## a-MoO3 (4.1 OH/nm², model of Mo native oxide) vs. a-HfO2 (6.7 OH/nm²), initial uptake of MoO2Cl2 after the inhibitor 3-hexyne (100 Pa; a full layer wherever it stays), p_precursor = 10 Pa
transition-state theory on rev-vdW-DF2//r2SCAN+rVV10 (no better than guessing on published processes) results
remark: this method missed its lab check on sticking probabilities; first steps on ideal surfaces, not a film's selectivity; one patch of a glass that a learned potential made; the limits are for a further step that takes 1 s or no time; this approach missed its lab check on selectivity; uptake on oxidised Mo is rough
log₁₀ of uptake rate on oxidized Mo over HfO2 (lower limit, 250 °C): -7.1
log₁₀ of uptake rate on oxidized Mo over HfO2 (lower limit, 400 °C): -6.4
log₁₀ of uptake rate on oxidized Mo over HfO2 (lower limit, 550 °C): -5.6
log10(r_ox-Mo/r_HfO2) upper bound (250 °C): -2.2
log10(r_ox-Mo/r_HfO2) upper bound (400 °C): -2.6
log10(r_ox-Mo/r_HfO2) upper bound (550 °C): -2.5